At the MACE-MPA-0 (machine-learned potential) level, Ti3VC2Ga2 (P3m1) shows a cell volume per atom of 13.2 Å³ per atom.

At the PET-OMat-S (machine-learned potential) level, Mn2GaGe (I4mm, no. 107) shows a cell volume per atom of 13.7 Å³ per atom.